First-principles data

rutile TiO2 in P42/mnm, Ir on Ti's site, charge +2, spin 3/2, about D2h symmetry, nucleus: O with 3 Ti at 1.95 to 1.97 Å, 3.54 Å from the atom with the most spin, mean of 4 alike by DFT-HSE06 => ¹⁷O principal hyperfine coupling constant (smallest in magnitude) 0.00 MHz, ¹⁷O HFC principal value A_ii (second largest in magnitude) -0.83 MHz, oxygen-17 hyperfine interaction tensor eigenvalue farthest from zero -1.43 MHz, core spin-polarisation contribution to A_iso(¹⁷O) 0.51 MHz
monoclinic zirconia, complex formed by La at the Zr position and Ti at the Zr position, charge 0, spin 1/2, about C1 symmetry, nucleus: O with 1 Ti at 1.89 Å, 1 Zr at 2.14 Å, 1 O at 2.16 Å and 1 La at 2.50 Å, 2.16 Å from the atom with the most spin by DFT-HSE06 (remark: a lower, rearranged state exists) => ¹⁷O principal hyperfine coupling constant (smallest in magnitude) -2.28 MHz, ¹⁷O HFC principal value A_ii (second largest in magnitude) -3.50 MHz, oxygen-17 hyperfine interaction tensor eigenvalue farthest from zero -161 MHz, core spin-polarisation contribution to A_iso(¹⁷O) 46.0 MHz